Q: What does transition-state theory on r2SCAN+rVV10 (no better than guessing on published processes) give for the initial uptake of MoO2Br2 after the inhibitor acetylacetone (enol) (100 Pa; a layer with a one-molecule gap in each cell wherever it stays) on bare Mo(110) versus amorphous Si3N4 with 4.3 NH2 and 4.3 NH per nm² (precursor at 10 Pa) (remark: this method missed its lab check on sticking probabilities; first steps on ideal surfaces, not a film's selectivity; one patch of a glass that a learned potential made; the slab has a lower form; this approach missed its lab check on selectivity; uptake on Mo(110) may be too high)?
A: The log10 of the uptake rate on Mo(110) over that on Si3N4 (250 °C) is 0.0, the log10 of the uptake rate on Mo(110) over that on Si3N4 (400 °C) is 0.0 and the log10 of the uptake rate on Mo(110) over that on Si3N4 (550 °C) is 5.2.